Simulation summary

SrZr5N7 [Cmcm, orthorhombic] was studied in r2SCAN meta-GGA, where its average Bader volume per Sr atom equals 15.7 Å3, its average Bader volume per Zr atom equals 11.2 Å3 and its average Bader volume per N atom equals 14.4 Å3.
Within r²SCAN+rVV10, GeS [Cmcm, orthorhombic] is found to have a band gap pressure coefficient of -120 meV/GPa, a calculated slope of Eg versus the natural logarithm of volume of 4.38 eV, a calculated hydrostatic deformation potential of the lowest direct gap (dE/d ln V) of 2.15 eV and a bulk modulus under hydrostatic loading of 36.4 GPa. In experiments on GeS (alpha-SnS type, Pnma), the bulk modulus is 40.7 GPa.